Within DFT (r2SCAN), Ru2ZrSi in Fm-3m, cubic is found to have an optical dielectric constant of 27.5, an ionic dielectric constant of 29.6, a RI of 5.24, a double refraction of 0.000, a sub-gap reflectivity R of 0.462 and a high-frequency polarizability α∞ of 12.6 Å³ per formula unit.
Within r²SCAN+U+rVV10, InGaTiF6 in C2, monoclinic (remark: has imaginary modes) is found to have a largest imaginary phonon frequency of -37 1/cm, a phonon cutoff frequency of 682 1/cm and a highest zone-center longitudinal optical phonon frequency of 682 1/cm.
Within DFT (r2SCAN), LaZnAsO in R-3m, rhombohedral (300 K) is found to have a phonon frequency below which 50% of the heat is carried of 48 1/cm and a phonon frequency below which 90% of the heat is carried of 103 1/cm.
BaLa2Fe2O7 in I4/mmm, tetragonal was studied in r²SCAN+U and HSE06, where its low-frequency dielectric constant equals 34.
Within DFT (r2SCAN), KLuS2 in R-3m, rhombohedral is found to have a constant-volume specific heat capacity at 298 K of 0.336 J g⁻¹ K⁻¹.
Within r²SCAN and HSE06, CuP3O9 in Cc is found to have an ωLO,max of 1300 1/cm.
Sr3Ni2O5 in Immm, orthorhombic was studied in r²SCAN+U, where its per-axis rms displacement of Sr atoms from equilibrium at 298 K equals 0.069 Å, its per-axis rms displacement of Ni atoms from equilibrium at 298 K equals 0.061 Å and its per-axis rms displacement of O atoms from equilibrium at 298 K equals 0.082 Å.
Negative charge carriers (e⁻) in Hf2N2S in Immm, orthorhombic was studied in r²SCAN + spin-orbit coupling, where its 300 K Seebeck coefficient when doped to 1e+18 carriers per cubic centimeter equals -512 μV K⁻¹, its 300 K Seebeck coefficient when doped to 1e+19 carriers per cubic centimeter equals -317 μV K⁻¹, its 300 K Seebeck coefficient when doped to 1e+20 carriers per cubic centimeter equals -145 μV K⁻¹ and its 300 K Seebeck coefficient when doped to 1e+21 carriers per cubic centimeter equals -70 μV K⁻¹.